Calculated properties

Crystal; Case; Functional; Remark; Core-level Zr 3d5/2 binding-energy shift (relative to the substrate's own line) [eV]
bare monoclinic ZrO2(-111); "surface Zr atom (bonded to 6 O, and to S of the adsorbate; 1.1 Å below the adsorbate-free surface's top heavy atom) beside intact adsorbed H2S, coverage 0.75 per nm²"; PBEsol ΔSCF on r²SCAN+rVV10 geometries; "its lab check passed, but had no case like this; at best metastable, as a reacted form is lower; less sure for a transition metal in a compound"; 0.13